{"compound": "InGaZnO₄ (amorphous, quench rate = 270 K/ps)", "system": "O atom (neighbours Ga at 1.83 Å (which has 4 O), Zn at 1.93 Å (4 O), In at 2.10 Å (5 O)), sample 1, generated by quenching, no defect introduced, smeared by 1 eV, energy axis anchored to the peak position measured for ZnO", "method": "r2SCAN with half a core hole", "remark": "such values missed their lab check; a learned potential made the glass", "onset of the O K-edge absorption (where the cross-section reaches 0.25 Mb) [eV]": 531.80, "centroid of the O K-edge absorption (over 528 to 548 eV) [eV]": 538.75, "peak energy of the O K-edge absorption (1st of 2 peaks) [eV]": 534.9, "peak energy of the O K-edge absorption (2nd of 2 peaks) [eV]": 538.6}